Compound, System, Theory, Remark, Result
N vacancy with 2 H atoms added near the interface between Si3N4 and the polar faces of Al0.25Ga0.75N, "a-Si3N4, 1.2 Å from interface 1 on metal-polar Al0.25Ga0.75N(0001)", HISS, one site in one model; the defect moves or rebonds away from this site; the same calculation in HSE06 missed its lab check, transition level above valence band of Al0.25Ga0.75N (+3/+1) 1.86 eV
"O vacancy near the SiO2/Al0.25Ga0.75N interface, polar faces of Al0.25Ga0.75N", "interface 2, Al0.25Ga0.75N (000-1) (N face)/amorphous SiO2, d = 2.7 Å into the SiO2, site bonded to 2 Si atoms", r2SCAN meta-GGA, one site in one model; includes a wider rearrangement of the stack; not converged with the cell's size; the same calculation in HSE06 missed its lab check, transition level above valence band of Al0.25Ga0.75N (+2/0) 2.86 eV